First-principles data

Formula & Symmetry & Case & Method & Remark & Result & measured \\
\hline
In$_{2}$GeS$_{4}$ & Pnma & - & r2SCAN & - & high-frequency dielectric constant 7.99; ionic dielectric constant ε$_{ion}$ 8.65; refractive index 2.83; refractive index anisotropy (Δn) 0.203; sub-bandgap reflectance 0.228; clamped-ion polarisability 26.5 Å³ per formula unit & - \\
RhGaMgO$_{4}$ & P4$_{1}$22 & T = 300 K & r2SCAN & - & median MFP of heat-carrying phonons 220 nm; median phonon group velocity (heat-carrying modes) 3.9 km s⁻¹; κ-weighted median phonon relaxation time 47 ps & - \\
WO$_{3}$ & P$\bar{4}$2$_{1}$m & - & r2SCAN & - & mean optical dielectric constant 5.16 & WO3 (P21/c): electronic permittivity = 5 (300 K) \\
K2CuP & Cmcm & - & r2SCAN+SOC & The undoped crystal's own electrons and holes change the coefficient by 10 μV/K or more up to 10¹⁸ per cm³ at 900 K, and the second set's often at heavier doping and lower temperature too. Those values hang on the gap, and on giving electrons and holes the same relaxation time. r2SCAN usually makes a gap too narrow. HSE06 gives these bands a gap of 1.88 eV & ratio of a-axis electrical conductivity to relaxation time at 900 K without doping 0.0016 ×10¹⁸ per Ω m s; undoped electrical conductivity over relaxation time along the b axis at 900 K 0.0017 ×10¹⁸ per Ω m s; undoped electrical conductivity over relaxation time along the c axis at 900 K 0.0069 ×10¹⁸ per Ω m s & - \\
BaCa$_{2}$C$_{2}$O$_{6}$F$_{2}$ & Cmcm & - & r2SCAN & - & Ba rms displacement from equilibrium along a, ⟨u_a²⟩^(1/2), at 298 K 0.086 Å; rms displacement u$_{rms}$ of Ba along [010] at T = 298 K 0.094 Å; 298 K rms displacement ⟨u_c²⟩^(1/2) of barium atoms 0.100 Å; Ca rms displacement from equilibrium along a, ⟨u_a²⟩^(1/2), at 298 K 0.082 Å; rms displacement u$_{rms}$ of Ca along [010] at T = 298 K 0.092 Å; 298 K rms displacement ⟨u_c²⟩^(1/2) of calcium atoms 0.083 Å & - \\
Zr2Al4C5 & R-3m & - & r2SCAN & - & temperature coefficient of resistance (TCR) at 300 K 0.48 % per K; 77 K resistivity 4.1 μΩ-cm; 8 nm wire resistivity at 300 K along the best of three axes 72 μΩ-cm; current-weighted MFP at 300 K 7.8 nm; Drude relaxation time at 300 K 16 fs; electronic part of the thermal conductivity at 300 K derived from the electrical resistivity via the W–F law 13 W/(m·K) & - \\
ZrSeS$_{2}$ & P2$_{1}$/m & T = 600 K & r2SCAN+rVV10 & - & frequency below which phonons contribute 50% of κ$_{L}$ 56 1/cm; frequency below which phonons contribute 90% of κ$_{L}$ 152 1/cm & - \\
AgScS$_{2}$O$_{8}$ & C2/m & free holes & r2SCAN+SOC & The holes are so heavy that they may hop rather than move in bands, which the calculation assumes & peak τ-scaled power factor σS²/τ at 300 K 10 ×10¹⁰ W/(m K² s); peak τ-scaled power factor σS²/τ at 600 K 8.5 ×10¹⁰ W/(m K² s); peak τ-scaled power factor σS²/τ at 900 K 6.6 ×10¹⁰ W/(m K² s) & - \\